First-principles data

orthorhombic Na5TlO4 (#30) by DFT (r2SCAN) => cell volume per atom 14.7 Å^3/atom
tetragonal Rb2CrCl5 (#107) by r2SCAN+rVV10 => net magnetic moment μ 0.38 Bohr magnetons per atom
hexagonal SrTl2 (#194) by the RPA on formation and cohesion (on PBEsol's orbitals) => RPA formation energy -0.36 eV/atom, atomisation energy per atom within the random phase approximation (RPA) 2.29 eV/atom
tetragonal Cs4Ti3F13 (#119) by r2SCAN+U (remark: the magnetic order is undecided) => net magnetic moment μ 0.15 Bohr magnetons per atom